Calculations on Ag<sub>2</sub>VPO<sub>6</sub> (C2/m, #12) (-1% (100) biaxial strain) with RS-DDH yield a theoretical smallest direct gap of 3.853 eV.
Calculations on La4SeS3O4 (Cm) (at 6 GPa) with PBEsol+D3(BJ) yield a theoretical smallest direct gap of 1.773 eV.
With DFT (LDA), we obtain for C2H8N2 (P21/c) (at 1 GPa) a theoretical smallest direct gap of 4.109 eV.
With hybrid DFT (HSE06), we obtain for bismuth telluride (R-3c, #167) a theoretical smallest direct gap of 1.095 eV. As measured, Bi2Te3 (R-3m) has a smallest direct gap of 0.18 eV.
Calculations on ScGaNb<sub>2</sub>O<sub>8</sub> (P-1, #2) (+1.5% (010) biaxial strain) with hybrid DFT (HSE06) yield a theoretical smallest direct gap of 4.819 eV.
Calculations on α-magnesium sesquicarbide (under 12 GPa pressure) with B3LYP yield a theoretical smallest direct gap of 4.019 eV and a median energy of the optical transitions of 6.477 eV.
Calculations on Be<sub>3</sub>ZnS<sub>2</sub>Te<sub>2</sub> (P3m1, #156) with evGW0@PBEsol yield a theoretical smallest direct gap of 1.952 eV.
With hybrid DFT (HSE06), we obtain for SrY<sub>2</sub>H<sub>8</sub> (P4/mmm, #123) a theoretical smallest direct gap of 0.363 eV and a hole mass (harmonic mean over directions) of 0.291 m_e.
Calculations on carbon dioxide (Pbcn, #60) with HSE06+D3 yield a theoretical smallest direct gap of 8.337 eV.
With hybrid DFT (HSE06), we obtain for K3AlF6 (R-3) a theoretical smallest direct gap of 8.801 eV and an energy relative to the Fm-3m structure of -13.53 meV/atom.
With GLLB-SC, we obtain for Rb4Te3Se (Pm) (+3% biaxial strain in the (001) plane, other dimensions held) a theoretical smallest direct gap of 2.232 eV.
Calculations on In<sub>3</sub>Al<sub>2</sub>N<sub>5</sub> (C2/m, #12) with GW (G₀W₀@HSE06) yield a theoretical smallest direct gap of 2.840 eV. As measured, Al0.40In0.60N (alloy, P63mc) has an optical gap of 2.3 eV (film, 298 K, apparent gap, high residual carrier concentration, optical transmittance).